Task: estimate the DFT (r2SCAN) result for Li2BaSiS4 (I-42m).
Answer: d_h 0.0 pC/N, largest shear piezoelectric strain constant 10.3 pC/N and largest squared coupling factor of the thickness-shear mode 2.2 %

Q: What does DFT (r2SCAN) give for calcium imide (#160)?
A: The d_h is 8.3 pC/N, the minimum principal piezoelectric strain coefficient for a field along the polar axis is 0.7 pC/N, the largest shear piezoelectric strain constant is 36.5 pC/N and the largest squared coupling factor of the thickness-shear mode is 18.3 %.